* reaction ZrF4(g) → ZrF4(s): rev-vdW-DF2 (remark: this method missed its lab check, putting depositions too far uphill) electronic reaction energy -1.95 eV, reaction free energy with each gas at 1 bar (200 °C) -0.85 eV, reaction free energy with each gas at 1 bar (300 °C) -0.63 eV, reaction free energy with each gas at 1 bar (400 °C) -0.42 eV
* surface reaction CH2C* → CHC* + H* over η2-CuAl(001) (Al/Cu termination, b < c < a setting): rev-vdW-DF2 (remark: this method missed its lab check) activation barrier from the adsorbed reactant 1.07 eV
* Cu (Fm-3m), Ni-C pair (Ni on Cu's site and interstitial C), 108-site supercell, 4.03 Å apart, sharing 1 host neighbour, C beside 6 Cu: r²SCAN change in the relaxation volume on pairing 0.0 Å³, largest displacement of a host atom 0.12 Å, Bader charge of Ni -0.07 e, shortest Ni-Cu distance 2.46 Å, displacement of Ni off the lattice site 0.04 Å, Bader charge of C -0.93 e
* zinc-blende ZnS (F-43m), Hf on Zn's site: HSE06 zero phonon line (hole capture at charge +1) 2.14 eV, relaxation energy (hole capture at charge +1) 0.36 eV, mean phonon energy (hole capture at charge +1) 35 meV, lower bound on the Huang Rhys factor (hole capture at charge +1) 10.2, classical barrier to nonradiative capture (hole capture at charge +1) 2.20 eV, emission peak if radiative (hole capture at charge +1) 1.78 eV